MS0 predicts that Cd substituting for In in Rh7In in Fm-3m (1 in 4) (remark: doubtful: it includes the strain energy of another functional's geometry) has a substitution energy of 1.1 eV. DFT-HSE06 gives Zn_Ga in CaRh2GaSi in P4/nmm (site fraction 1/6) (remark: doubtful: it includes the strain energy of another functional's geometry) a substitution energy of 0.5 eV. rVV10 predicts that Sn_As in Sb2AsS2 in C2/m (site fraction 1/6) has a substitution energy of 0.6 eV. DFT-r2SCAN predicts that Si_C in YAlCO in P6_3mc (site fraction 1/8) has a substitution energy of 1.7 eV.